Formula, System, Theory, Remark, Result
"Si(100)-(2×1), with one H on each dimer atom, carrying the product of Si-H* + Ru(C6H6)(chd) → Si-Ru(C6H6)(chd·H)*", "reaction Ru(C6H6)(chd·H)* + H2 → RuH(C6H6)* + chd·H2, 1.18 nm² cell", HSE06-D3(BJ)//r2SCAN+rVV10, not checked against measurements, reaction energy (from the separated reactants to the separated products) -0.61 eV
bare TiN(100), "reaction C4H7O2* + H2 → nPrCOOH + H* at a full inhibitor layer of butanoic acid (bound by nPrCOOH → C4H7O2* + ½ H2; 5.6 per nm²), 1.78 nm² cell, gas at 10 Pa", transition-state theory on rev-vdW-DF2//r2SCAN+rVV10, r2SCAN+rVV10 missed its lab check on layers' densities and losses; other bonds change too; the loss may only thin the layer, "log10 of the net rate per site in s⁻¹, ignoring competing reactions (150 °C) -27.2; log10 of the net rate per site in s⁻¹, ignoring competing reactions (250 °C) -21.4; log10 of the net rate per site in s⁻¹, ignoring competing reactions (350 °C) -17.4; log10 of the net rate per site in s⁻¹, ignoring competing reactions (450 °C) -14.6"